formula  space group  system  method  remark  result
decomposition of surface-bound O2 to 2 surface-bound oxygen atoms on Ir(111) already carrying 9.7 O per nm²  -  1.03 nm² cell  r²SCAN+rVV10//rev-vdW-DF2  not checked against measurements; the layer rearranges into a higher form than its reference, and a lower one may exist; the search may have missed a lower arrangement of the layer  reaction energy relative to isolated adsorbed species, without coadsorbate interactions -1.45 eV
V_N defect in the interface region of Si3N4 on Si(001)  -  4.3 Å into the amorphous Si3N4 from interface 2, at a site bonded to 3 Si  HSE06  one site in one model; this method missed its lab check  ε(+1/0) − E_VBM, Si 0.61 eV; Ec − E(+1/0), Si 0.52 eV; +1/0 CTL referenced to the VBM of amorphous Si3N4 2.14 eV; conduction band minimum of amorphous Si3N4 minus the (+1/0) charge transition level 2.31 eV
ferroelectric orthorhombic hafnia  -  strontium substitutional on hafnium (SrHf)  DD-RSH-CAM  -  E(+2/-1) - E_VBM 1.52 eV; E_CBM - E(+2/-1) 5.58 eV; E(-1/-2) - E_VBM 1.83 eV; E_CBM - E(-1/-2) 5.27 eV
gas-phase reaction As(NEt2)3 → As(NHEt)(NEt2)2 + C2H4  -  -  transition-state theory on r²SCAN-D4//PBE0-D3(BJ)  not checked against measurements  common logarithm of the unimolecular rate coefficient in the high-pressure limit (s⁻¹), 200 °C -14.7; common logarithm of the unimolecular rate coefficient in the high-pressure limit (s⁻¹), 300 °C -9.8; common logarithm of the unimolecular rate coefficient in the high-pressure limit (s⁻¹), 400 °C -6.3
P21/c ZrO2 with 6.25% of the cations replaced by Er, charge-balanced by O vacancies at 1.56% site concentration  -  stress-free, one quasi-random Zr30Er2O63 cell  PBEsol  not checked against measurements  mean electronic dielectric constant 5.20
antipolar orthorhombic (Pbca) HfO2 with Si on 6.25% of the cation sites, with the dopants filling adjacent cation planes in turn, normal to the polar phase's c axis  -  stress-free, Hf30Si2O64 cell  LDA  not checked against measurements  minimum pseudocubic lattice parameter 4.940 Å; intermediate axis length of the pseudocubic unit cell 4.995 Å; longest pseudocubic lattice parameter 5.187 Å
diamond (carbon)  -  interstitial titanium atom (Ti_i), neutral, 1e20 defects/cm³  r²SCAN + T-matrix and Boltzmann transport  this method missed its lab check  thermal conductivity (lattice part, 200 K) 979 W/m-K; thermal conductivity (lattice part, 400 K) 376 W/m-K; thermal conductivity (lattice part, 600 K) 309 W/m-K
oxidative addition reaction Rh(acac)(g) + SiH2Cl2(g) → Rh(SiH2Cl)(acac)Cl(g)  -  acac: acetylacetonate  ωB97M-V//ωB97X-D3(BJ)  -  singlet-path transmission coefficient κ (Eckart tunneling, highest TS, 100 °C) 1; singlet-path transmission coefficient κ (Eckart tunneling, highest TS, 200 °C) 1; singlet-path transmission coefficient κ (Eckart tunneling, highest TS, 300 °C) 1; singlet-path transmission coefficient κ (Eckart tunneling, highest TS, 400 °C) 1
gas-phase reaction TiCl3(NEtMe) → TiHCl3 + MeN=CHMe  -  -  PBE0-D3(BJ)  not checked against measurements; the saddle lies below the separated products  one-step activation enthalpy at 298 K 205.3 kJ/mol; ΔS‡ (298 K, 1 bar), one step -9 J/(mol K)
P at the (10-12)[1-210] symmetric tilt grain boundary in hcp Ru  -  substituting for Ru, 2.92 solute atoms per nm²  LAK + Landauer transport  the same calculation in r2SCAN missed its lab check on pure metals' clean boundaries; may not be converged  change in specific resistance relative to the clean grain boundary 0.004 fΩ m²; RA product 0.554 fΩ m²; electron reflection coefficient R (mean) 49.1 %; Landauer conductance per unit area 0.8872 ×10¹⁵ S/m²
IrAl  Pm-3m  free-standing 0.75 nm thick (100) film, 5 atomic layers, both faces Al-terminated, 300 K, current along [011]  PBEsol on rescaled r²SCAN geometries  not checked against measurements  ballistic electrical conductance per unit width with a rigid -0.2 eV shift of the Fermi level 4.74 G₀/nm; ballistic electrical conductance per unit width with a rigid -0.1 eV shift of the Fermi level 4.94 G₀/nm; ballistic electrical conductance per unit width with a rigid +0.1 eV shift of the Fermi level 5.93 G₀/nm; ballistic electrical conductance per unit width with a rigid +0.2 eV shift of the Fermi level 7.57 G₀/nm
Rh(CH3)(PF3)2 adsorbate on Rh(111)  -  -  rev-vdW-DF2  -  d_min(Rh_ads-Rh_surf) 2.50 Å; shortest P–Rh bond length between adsorbate and surface 2.19 Å; Rh–C bond distance in the adsorbate 2.08 Å; largest Rh-P bond length inside the adsorbate 2.57 Å; largest F-P bond length inside the adsorbate 1.62 Å